Q: What does r²SCAN+rVV10 give for Sc3Te4 (space group Pbam)?
A: The B$_0$ is 47 GPa.

Q: What does r²SCAN shifted to the HSE06 gap+SOC give for NaBi2SbO6 (space group R3)?
A: The index of refraction at 589 nm for light polarized perpendicular to the c-axis is 2.37 and the index of refraction along c at a wavelength of 589 nm is 2.29.